Computed values

According to PBEsol, orthorhombic ordered Cd0.2Hg0.2Zn0.6Te (space group Imm2) has a bulk modulus K of 47 GPa. At the SevenNet-l3i5+D3(BJ) (machine-learned potential) level, orthorhombic Sr2OBr2 (space group Ibam) shows a bulk modulus K of 35 GPa.